When polar o-Hf0.5Zr0.5O2 with 6.25% of the cations replaced by Ca and 3.12% of the O sites left vacant as compensation ((001)-oriented film at 0% biaxial strain, single Hf15Zr15Ca2O62 special quasirandom structure) is calculated with r2SCAN+rVV10, the CN_eff(Ca) is 5.9, the mean bond length at Ca sites is 2.308 Å, the CN_eff(Hf) is 6.6, the mean bond length at Hf sites is 2.125 Å, the CN_eff(Zr) is 6.5 and the mean bond length at Zr sites is 2.139 Å.